{"compound": "BaLuCo4O7", "space_group": "Pna21", "method": "r²SCAN+U", "field gradient Vzz (Ba) [×10²¹ V/m²]": 6.05, "field gradient's asymmetry (Ba)": 0.74, "quadrupole coupling size (Ba) [MHz]": 34.5, "highest NQR line (Ba) [MHz]": 18.8, "field gradient Vzz (Lu) [×10²¹ V/m²]": 7.64, "field gradient's asymmetry (Lu)": 0.99}
{"compound": "YZrPb", "space_group": "P4/nmm, #129", "method": "r2SCAN", "field gradient Vzz (Y) [×10²¹ V/m²]": -3.82, "field gradient's asymmetry (Y)": 0.02, "field gradient Vzz (Zr) [×10²¹ V/m²]": 0.61, "field gradient's asymmetry (Zr)": 0.12, "quadrupole coupling size (Zr) [MHz]": 2.61, "highest NQR line (Zr) [MHz]": 0.782}
{"compound": "Sr3Pt7Cu2", "space_group": "R-3m, #166", "method": "r2SCAN", "field gradient Vzz (Cu) [×10²¹ V/m²]": -5.00, "field gradient's asymmetry (Cu)": 0.00, "quadrupole coupling size (Cu) [MHz]": 26.6, "highest NQR line (Cu) [MHz]": 13.3}
{"compound": "Nd3CoAlS7", "space_group": "P63, #173", "method": "r2SCAN", "field gradient Vzz (Co) [×10²¹ V/m²]": -9.71, "field gradient's asymmetry (Co)": 0.36, "quadrupole coupling size (Co) [MHz]": 98.6, "highest NQR line (Co) [MHz]": 20.8, "field gradient Vzz (Al) [×10²¹ V/m²]": -0.21, "field gradient's asymmetry (Al)": 0.12}
{"compound": "C2H12N6O8S2Zn", "space_group": "I-42d, #122", "method": "r²SCAN+rVV10", "field gradient Vzz (S) [×10²¹ V/m²]": -2.42, "field gradient's asymmetry (S)": 0.42, "quadrupole coupling size (S) [MHz]": 4.07, "highest NQR line (S) [MHz]": 2.09}
{"compound": "Sc3Zn", "space_group": "Immm, #71", "method": "r2SCAN", "field gradient Vzz (Zn) [×10²¹ V/m²]": -0.62, "field gradient's asymmetry (Zn)": 0.79, "quadrupole coupling size (Zn) [MHz]": 1.83, "highest NQR line (Zn) [MHz]": 0.501}
{"compound": "Ti3RhPdIn3", "space_group": "P-6, #174", "method": "r2SCAN", "field gradient Vzz (Ti) [×10²¹ V/m²]": 2.92, "field gradient's asymmetry (Ti)": 0.12, "quadrupole coupling size (Ti) [MHz]": 17.4, "highest NQR line (Ti) [MHz]": 3.73, "field gradient Vzz (Rh) [×10²¹ V/m²]": 6.86, "field gradient's asymmetry (Rh)": 0.00}
{"compound": "La2Mg3Zn3Ge3", "space_group": "P-62m, #189", "method": "r2SCAN", "field gradient Vzz (Ge) [×10²¹ V/m²]": -5.59, "field gradient's asymmetry (Ge)": 0.07, "quadrupole coupling size (Ge) [MHz]": 26.5, "highest NQR line (Ge) [MHz]": 4.41}
{"compound": "YScMg4Zn2", "space_group": "P-4m2, #115", "method": "r2SCAN", "field gradient Vzz (Y) [×10²¹ V/m²]": -0.34, "field gradient's asymmetry (Y)": 0.00, "field gradient Vzz (Sc) [×10²¹ V/m²]": 0.37, "field gradient's asymmetry (Sc)": 0.00, "quadrupole coupling size (Sc) [MHz]": 1.99, "highest NQR line (Sc) [MHz]": 0.426}
{"compound": "CaAg4Al4", "space_group": "I4/m, #87", "method": "r2SCAN", "field gradient Vzz (Al) [×10²¹ V/m²]": -1.92, "field gradient's asymmetry (Al)": 0.06, "quadrupole coupling size (Al) [MHz]": 6.80, "highest NQR line (Al) [MHz]": 2.04}
{"compound": "Pu2H2TeSe", "space_group": "P-3m1", "method": "r2SCAN", "field gradient Vzz (Se) [×10²¹ V/m²]": 4.71, "field gradient's asymmetry (Se)": 0.09}
{"compound": "ordered Cs1.5K0.5ThSe3", "space_group": "C2/m, #12", "method": "r²SCAN+rVV10", "field gradient Vzz (K) [×10²¹ V/m²]": 2.18, "field gradient's asymmetry (K)": 0.51, "quadrupole coupling size (K) [MHz]": 3.19, "highest NQR line (K) [MHz]": 1.66, "field gradient Vzz (Th) [×10²¹ V/m²]": 15.0, "field gradient's asymmetry (Th)": 0.58}
{"compound": "Rb3Ce2CdS6", "space_group": "C2/m, #12", "method": "r²SCAN+rVV10", "field gradient Vzz (Cd) [×10²¹ V/m²]": 1.84, "field gradient's asymmetry (Cd)": 0.30}
{"compound": "ordered Sc3SiSe1.5S0.5", "space_group": "C2/m, #12", "method": "r2SCAN", "field gradient Vzz (Si) [×10²¹ V/m²]": -0.38, "field gradient's asymmetry (Si)": 0.40, "field gradient Vzz (S) [×10²¹ V/m²]": -0.72, "field gradient's asymmetry (S)": 0.44, "quadrupole coupling size (S) [MHz]": 1.21, "highest NQR line (S) [MHz]": 0.625}
{"compound": "La6In2NF", "space_group": "Fm-3m", "method": "r²SCAN+rVV10", "field gradient Vzz (La) [×10²¹ V/m²]": -5.42, "field gradient's asymmetry (La)": 0.00, "quadrupole coupling size (La) [MHz]": 27.0, "highest NQR line (La) [MHz]": 5.78, "field gradient Vzz (In) [×10²¹ V/m²]": 0.00, "field gradient Vzz (N) [×10²¹ V/m²]": 0.00}
{"compound": "Y2Rh2Ge", "space_group": "C2/c", "method": "r2SCAN", "field gradient Vzz (Y) [×10²¹ V/m²]": 6.64, "field gradient's asymmetry (Y)": 0.89, "field gradient Vzz (Rh) [×10²¹ V/m²]": 13.3, "field gradient's asymmetry (Rh)": 0.88, "field gradient Vzz (Ge) [×10²¹ V/m²]": -5.31, "field gradient's asymmetry (Ge)": 0.41}